Calculated properties

monoclinic ruthenium monophosphide (#12) / PET-OMat-S (machine-learned potential) / volume per atom: 13.9 A^3/atom